{"compound": "Nb-Ru-Co compound Nb₂RuCo₃", "space_group": "P6₃/mmc", "method": "DFT-r2SCAN", "density of states within about 0.4 eV of the Fermi level [states/eV per atom]": 1.152, "spin polarisation near the Fermi level [%]": -15.02, "largest spin moment on one atom [μB]": 1.527}
{"compound": "ordered W₀.₇₅Mo₀.₂₅Si₂", "space_group": "P2/m", "system": "-1.5% biaxial strain in the (010) plane", "method": "DFT-r2SCAN", "density of states within about 0.4 eV of the Fermi level [states/eV per atom]": 0.089, "energy relative to the unstrained cell [meV/atom]": 11.99, "mean in-plane stress, positive in tension [GPa]": -9.791}
{"compound": "sodium cobalt zirconium hydride NaCoZr₂H₁₁", "space_group": "C2/m", "method": "DFT-PBEsol", "density of states within about 0.4 eV of the Fermi level [states/eV per atom]": 0.159}
{"compound": "Ge₂BiGa₃Se₈", "space_group": "C222", "system": "on the lattice of Ge2BiSb3Se8", "method": "DFT (LDA)", "remark": "doubtful", "density of states within about 0.4 eV of the Fermi level [states/eV per atom]": 0.400}
{"compound": "strontium chromium nitride Sr₃CrN₃", "space_group": "P6₃/m", "system": "+3% uniaxial strain along [1-100], other dimensions held", "method": "DFT-PBE", "density of states within about 0.4 eV of the Fermi level [states/eV per atom]": 0.261, "energy relative to the unstrained cell [meV/atom]": 3.216, "uniaxial stress, positive in tension [GPa]": 1.710}
{"compound": "Ir-Co compound IrCo", "space_group": "R3̄m", "system": "-1.2% uniaxial strain along [0001]", "method": "DFT-PBE", "density of states within about 0.4 eV of the Fermi level [states/eV per atom]": 1.260, "largest spin moment on one atom [μB]": 1.459}
{"compound": "Sb₁₀Te₃", "space_group": "R3̄m", "system": "+1.5% biaxial strain in the (0001) plane", "method": "DFT-PBE", "density of states within about 0.4 eV of the Fermi level [states/eV per atom]": 0.199}
{"compound": "Mo3NbS8", "space_group": "P-6m2", "method": "PBEsol+D3(BJ)-ATM", "density of states within about 0.4 eV of the Fermi level [states/eV per atom]": 0.189}
{"compound": "ordered Ta₅Ge₂.₅Si₀.₅", "space_group": "Fmm2", "system": "+2.4% biaxial strain in the (001) plane", "method": "DFT-PBEsol", "density of states within about 0.4 eV of the Fermi level [states/eV per atom]": 0.390, "energy relative to the unstrained cell [meV/atom]": 21.28, "mean in-plane stress, positive in tension [GPa]": 8.542}
{"compound": "hafnium tantalum nitride Hf₅TaN₆", "space_group": "Amm2", "system": "+0.8% biaxial strain in the (001) plane", "method": "DFT-PBE", "density of states within about 0.4 eV of the Fermi level [states/eV per atom]": 0.292, "energy relative to the unstrained cell [meV/atom]": 2.637, "mean in-plane stress, positive in tension [GPa]": 4.644}
{"compound": "tantalum tungsten oxide TaW₃O₈", "space_group": "Pmmm", "method": "TPSS", "density of states within about 0.4 eV of the Fermi level [states/eV per atom]": 0.390}
{"compound": "Ta₃Si₅Ge₈", "space_group": "Pmm2", "method": "PW91", "density of states within about 0.4 eV of the Fermi level [states/eV per atom]": 0.551}
{"compound": "silver indium tin antimonide Ag₉InSnSb", "space_group": "P4mm", "method": "r2SCAN+rVV10", "density of states within about 0.4 eV of the Fermi level [states/eV per atom]": 0.298}
{"compound": "Al₄Ga₂N₃Sb₃", "space_group": "P3m1", "system": "at 1.5 GPa", "method": "r2SCAN+rVV10", "density of states within about 0.4 eV of the Fermi level [states/eV per atom]": 0.262}
{"compound": "Zr-Cu-Pb compound Zr₅CuPb₃", "space_group": "P6₃/mcm", "system": "+1% biaxial strain in the (10-10) plane", "method": "DFT-PBE", "density of states within about 0.4 eV of the Fermi level [states/eV per atom]": 0.804, "energy relative to the unstrained cell [meV/atom]": 2.737, "mean in-plane stress, positive in tension [GPa]": 1.940}
{"compound": "hafnium titanium nitride Hf₅TiN₆", "space_group": "P4/mmm", "system": "-1% uniaxial strain along [100]", "method": "DFT-PBEsol", "density of states within about 0.4 eV of the Fermi level [states/eV per atom]": 0.329, "energy relative to the unstrained cell [meV/atom]": 1.291, "uniaxial stress, positive in tension [GPa]": -3.865}